Computed values

compound  space group  functional  result
MnCr5  Cmmm, no. 65  DFT (PBEsol)  formation energy 0.01 eV per atom
ordered In0.5Ga0.5P0.75Sb0.25  Cm, no. 8  MACE-MPA-0 (machine-learned potential)  volume 26.0 Å³ per atom